GaN, V_Ga-Mn_Ga complex, charge 0, spin 5/2, about Cs symmetry, nucleus: Ga with 4 N at 1.93 to 1.95 Å, 3.21 Å from the atom with the most spin, mean of 2 alike / PBEsol on HSE06 geometries (remark: may be spin-contaminated; not a gapped ground state in this method; the isotropic part lacks core polarization) / A_iso(⁶⁹Ga): 15.0 MHz / anisotropic part (A∥ − a_iso)/2 of the ⁶⁹Ga hyperfine interaction: 0.99 MHz
β-Ga2O3 [C2/m], O_i-Hf_Ga complex, charge 0, spin 1/2, on the Ga site with 6 O at a mean 2.00 Å, about C1 symmetry, nucleus: Ga with 6 O at 1.86 to 2.19 Å, 3.34 Å from the atom with the most spin / r2SCAN on HSE06 geometries (remark: this charge is never the stable one; the isotropic part lacks core polarization; in a test radical the isotropic part was over 25% off the all-electron value) / A_iso(⁶⁹Ga): -34.1 MHz / anisotropic part (A∥ − a_iso)/2 of the ⁶⁹Ga hyperfine interaction: 0.85 MHz